First-principles data

Calculations on w-ZnS:Mg with Mg at 25% of cation sites (σ = 0, single SQS configuration, Zn36Mg12S48) with r2SCAN+rVV10 yield an average Born dynamical charge of Zn transverse to the c axis of 1.92 e, a mean BEC of Zn along c of 2.01 e, an average Born dynamical charge of Mg transverse to the c axis of 1.93 e, a mean BEC of Mg along c of 2.02 e, an average Born dynamical charge of S transverse to the c axis of -1.92 e and a mean BEC of S along c of -2.01 e.